r²SCAN+rVV10 gives the reaction Y-O-H* + AlMe3 → Y-O-AlMe2* + CH4 (next cycle's ligand exchange; following O-H* + YCp3 → O-Y(C5H5)2* + CpH and then O-Y(C5H5)2* + H2O → O-Y(C5H5)(OH)* + CpH and then O-Y(C5H5)(OH)* + H2O → O-Y(OH)2* + CpH; the grafted Y is bonded to three O and one OH of the surface) on hydroxylated α-cristobalite SiO2(101) (single silanols, 4.9 OH/nm²) (1.63 nm² cell) (remark: a surface group had already gained or lost an atom, unlike in the equation; the starting fragment isn't quite the equation's; charges from the smooth valence density) a q_Bader(reacting O) at the TS of -1.46 e, a q_Bader(reacting H) at the TS of 0.43 e, a q_Bader(reacting Al) at the TS of 2.34 e and a q_Bader(reacting C) at the TS of -0.57 e.